First-principles data

Sr3HfFeRuO9 (P3m1); SevenNet-0 (machine-learned potential) (remark: doubtful: the cell and its end members may not have kept one structure); energy of mixing from Sr3HfFe2O9 and Sr3HfRu2O9 in the P-3m1 structure -64.16 meV/atom